DFT results

[r2SCAN+rVV10] In5AsP4 (I-4), (210) face: E_surf = 0.81 J/m2
[DFT (r2SCAN)] CaAl3 (R-3m), (11-20) face: E_surf = 0.93 J/m2
[DFT (r2SCAN)] AgZn2BO4 (I-42m), (102) face: E_surf = 0.93 J/m2
[DFT (r2SCAN)] AlNbO3 (P-6m2), (0001) surface: E_surf = 1.87 J/m2
[DFT (r2SCAN)] NiAg5Al2 (P4/mmm), (104) face, NSP calculation: E_surf = 1.07 J/m2
[DFT (LDA)] BaPdCu (P-6m2), (11-22) surface: E_surf = 0.82 J/m2
[DFT (r2SCAN)] ErGa6 (P4/nbm), (110) face: E_surf = 0.91 J/m2
[r2SCAN+rVV10] OsAlP (Aea2), (100) face (remark: may be polar): E_surf = 2.16 J/m2
[DFT (r2SCAN)] LuHf3Pt4Sn4 (P-43m), (221) surface: E_surf = 1.78 J/m2
[DFT (r2SCAN)] TiMo2 (P-3m1), (11-20) face: E_surf = 2.63 J/m2
[DFT (r2SCAN)] Zn2GeS2 (Imm2), (100) face: E_surf = 0.69 J/m2
[r2SCAN+rVV10] Se5S (P2/c), (011) face: E_surf = 0.17 J/m2